Calculated properties

With r²SCAN+rVV10, we obtain for HfS₄Sn₂ (C2/m) an energy of formation of -1.0 eV/atom.